Computed values

| Crystal | Symmetry | System | Theory | Remark | Result |
|---|---|---|---|---|---|
| Al3Sc | Pm-3m, no. 221 | vacancy-assisted nickel migration, occupying the Al lattice site, associated with a missing Al atom | optB86b-vdW on r2SCAN geometries | not checked against measurements | solute–vacancy binding enthalpy at 0 K (positive when the pair is bound) -0.12 eV |
| reaction TaCl5(g) + 13/2 Si2Cl6(g) → TaSi2(s) + 11 SiCl4(g) | - | - | RPBE//rev-vdW-DF2 | this method missed its lab check, putting depositions too far uphill | E_elec(products) − E_elec(reactants) -1.78 eV; ΔG_rxn (200 °C, each gas at 1 bar) -3.57 eV; ΔG_rxn (300 °C, each gas at 1 bar) -3.89 eV; ΔG_rxn (400 °C, each gas at 1 bar) -4.19 eV |